Computed values

Within DFT-LDA, Au₂Al (space group Pnma, #62) is found to have a density of states within about 0.4 eV of the Fermi energy of 0.223 states/eV per atom.
Within rigid-ion Morse (force field), SrCa₄O₅ (space group C2/m, #12) (remark: without LO-TO splitting) is found to have an ω_max(Γ) of 531 cm⁻¹.